Calculated properties

r2SCAN gives Ag2GaSbS4 [No. 31] a me* of 0.48 mₑ.

r2SCAN+rVV10 gives HgPuBr6 [C2/m] a me* of 5.90 mₑ.

r2SCAN predicts that La2MgSnO6 [R-3] has a me* of 1.80 mₑ.

r2SCAN+rVV10 gives Rb2Cu2ThSe4 [No. 12] a me* of 0.81 mₑ.

r2SCAN+rVV10 gives KPdCl3 [No. 12] a me* of 2.00 mₑ.

r2SCAN predicts that Ag2Mo3O9(SeO3) [No. 14] has a me* of 4.40 mₑ.

r2SCAN+rVV10 gives manganese silicon telluride [No. 163] a me* of 0.75 mₑ.

r2SCAN+rVV10 predicts that K2Sc2HfSe6 [No. 12] has a me* of 0.71 mₑ.

r2SCAN+U+rVV10 predicts that CaCo4(TeO3)4Cl2 [C2/c] has a me* of 3.70 mₑ.

r2SCAN+rVV10 gives Na2Pb3PuS6 [No. 12] a me* of 12.00 mₑ.

r2SCAN+rVV10 predicts that Cu2ICl3 [Pm] has a me* of 9.70 mₑ.

r2SCAN gives LaY3(BO3)4 [R32] a me* of 31.00 mₑ.

r2SCAN+rVV10 gives CsSmS2 [No. 166] a me* of 0.49 mₑ.

r2SCAN predicts that calcium tartrate [No. 20] has a me* of 3.80 mₑ.

r2SCAN+rVV10 gives Na2NbBr6 [No. 148] a me* of 3.00 mₑ.

r2SCAN+rVV10 predicts that Rb2SnAs2S6 [No. 147] has a me* of 0.45 mₑ.

r2SCAN predicts that CsScH2As2O8 [No. 2] has a me* of 0.58 mₑ.

r2SCAN+rVV10 predicts that GdIrCl6 [No. 5] has a me* of 3.10 mₑ.

r2SCAN predicts that GdLu7O12 [No. 24] has a me* of 0.49 mₑ.

r2SCAN+U+rVV10 predicts that NiH2I2 [No. 12] has a me* of 3.30 mₑ.

r2SCAN+U gives AuCr(SO4)2 [No. 12] a me* of 7.30 mₑ.

r2SCAN+rVV10 predicts that Ce3Au3Sb4 [No. 220] has a me* of 0.49 mₑ.

r2SCAN+rVV10 gives YNpBr6 [No. 5] a me* of 26.00 mₑ.

r2SCAN gives Al2(AsO4)(OH)3 [C2/m] a me* of 0.53 mₑ.

r2SCAN+rVV10 gives Cs2Cu2ZrSe4 [C222] a me* of 0.63 mₑ.

r2SCAN predicts that Sr2Cu(HSeO3)2(SeO3)2 [No. 2] has a me* of 11.00 mₑ.

r2SCAN+rVV10 gives LaBi3O4I4 [No. 38] a me* of 0.29 mₑ.

r2SCAN predicts that La2SnO5 [No. 55] has a me* of 0.44 mₑ.

r2SCAN+rVV10 predicts that C18H11IN2O [P-1] has a me* of 11.00 mₑ.

r2SCAN+U gives Y2TiVO6 [No. 14] a me* of 2.00 mₑ.

r2SCAN+rVV10 gives Ca2AcPaSb4 [P2/m] a me* of 0.79 mₑ.

r2SCAN+U+rVV10 gives Ti2Te2O5F5 [P21/m] a me* of 14.00 mₑ.